{"formula": "Hf6Lu2O15", "sg": "P1, no. 1", "case": "NM calculation", "xc": "r2SCANh", "theoretical minimum direct band gap [eV]": 5.82, "D_calc [g/cc]": 10.34}
{"formula": "Be2NiPd2", "sg": "I4/mmm, no. 139", "xc": "r²SCAN", "theoretical bandgap energy [eV]": 0.00}
{"formula": "ZnCr2O2Cl4", "sg": "P21/c", "xc": "r2SCAN+rVV10", "remark": "the magnetic order is undecided", "largest local moment [μB]": 2.41, "net magnetization [T]": 0.42, "energy gain of the FM state over the most stable alternative spin configuration [meV per magnetic atom]": 0.0}
{"formula": "BeO4V2", "sg": "I41/a, no. 88", "xc": "r2SCAN+U", "D_calc [g/cc]": 4.58, "formation energy ΔE_cp relative to the most competing phases [meV per atom]": 59}
{"formula": "BiIRa2", "sg": "Amm2, no. 38", "xc": "r2SCAN+rVV10", "V/N [A^3/atom]": 45.5}
{"formula": "PPbS4Tl", "sg": "Pnma, no. 62", "xc": "r2SCAN+rVV10", "E_form [eV per atom]": -0.55}
{"formula": "CsCuS2", "sg": "Cmcm, no. 63", "xc": "GGA-PBE", "D_calc [g/cc]": 3.08, "formation energy ΔE_cp relative to the most competing phases [meV per atom]": 48, "energy of cohesion [eV per atom]": 3.18}
{"formula": "Pt2S3Tl", "sg": "P-3m1, no. 164", "xc": "r²SCAN", "r2SCAN high-frequency relative permittivity": 14.55}